Simulation summary

compound & case & functional & remark & length of the newly formed Cl-Zn bond in the product [Å] \\
\hline
fluorinated (10-10)-oriented wurtzite ZnO, fluorine areal density 11.9×10¹⁴ cm⁻² & ligand transfer F* + GeCl4 → Cl* + GeFCl3, which hands Cl to a top Zn atom (originally bonded to 4 F and 1 O), 1.34 nm² surface cell & r²SCAN+rVV10 & the surface is metastable, as it has a lower form & 2.29 \\